Simulation summary

## MgZnO2:Sb (Pmc2₁, No. 26) with Sb substituting for 3.12% of the Mg (6.6×10²⁰ cm⁻³), chemically ordered alloy, periodic neutral impurities, r2SCAN lattice of the undoped host, spin-orbit coupling neglected
TASK on r2SCAN geometries results
remark: not checked against measurements; one dopant per cell can't show mixed charge states
number of free electrons per dopant: 1

## BAs (F-43m) at 3.12% Ge occupancy of the B site (1.1×10²¹ Ge atoms per cm³), periodically doped with neutral impurities, r2SCAN cell parameters from before doping, excluding SOC
TASK on r2SCAN geometries results
remark: not checked against measurements
number of free electrons per dopant: 1

## In2O3:Cl (Ia-3, [Cl] = 4.8×10²⁰ cm⁻³, 1.04% of O sites), periodically doped with neutral impurities, r2SCAN cell parameters from before doping, excluding SOC
LAK on r2SCAN geometries results
remark: not checked against measurements
number of free electrons per dopant: 1

## R3m-phase InGaZnO4 doped on the O site at Br/(Br + O) = 2.78 at.% (1.4×10²¹ Br atoms/cm³), Ga and Zn in separate layers, periodic neutral dopants, site beside 1 Ga and 3 Zn, undoped r2SCAN lattice, site symmetry m, no SOC
HSE06 on r2SCAN geometries results
remark: not checked against measurements
number of free electrons per dopant: 1
computed band gap of the undoped host: 2.995 eV

## R3m-phase InGaZnO4 doped on the Zn site at Sc/(Sc + Zn) = 11.1 at.% (1.4×10²¹ Sc atoms/cm³), periodically doped crystal, Ga and Zn segregated by layer, neutral dopants, cell held at the pristine r2SCAN size and shape, no spin-orbit interaction
TASK on r2SCAN geometries results
remark: not checked against measurements
number of free electrons per dopant: 1

## β-Ga2O3:Nb (C2/m, [Nb] = 6.3×10²⁰ cm⁻³, on 1.67% of Ga sites), ordered array of neutral impurities, 6 nearest-neighbor O, pure host's r2SCAN lattice, local symmetry Cs, spin-orbit coupling neglected
LAK on r2SCAN geometries results
remark: not checked against measurements; one dopant per cell can't show mixed charge states; dopant states pin the Fermi level, so the carrier count is an estimate
number of free electrons per dopant: 0.74

## O_N-doped cubic BN (F-43m) at 1.56% N-site occupancy (1.3×10^21 cm^-3), periodically doped with neutral impurities, r2SCAN cell parameters from before doping, excluding SOC
r²SCAN results
remark: not checked against measurements
number of free electrons per dopant: 1